Calculated properties

r2SCAN meta-GGA predicts that Sr2Ca4As3F2 [I4/mmm] has a ΔEf of -2.05 eV atom⁻¹.